Calculations on Hf on Si's site in CoSi [P213] with DFT-PBEsol (remark: not checked against measurements) yield a formation energy relative to that of Hf's most stable site (extreme Co-rich limit, where a native defect costs no energy) of 0.00 eV, a formation energy relative to that of Hf's most stable site (extreme Si-rich limit, where a native defect costs no energy) of 0.08 eV and a formation energy relative to that of Hf's most stable site (chemical potentials midway between their two extremes) of 0.00 eV.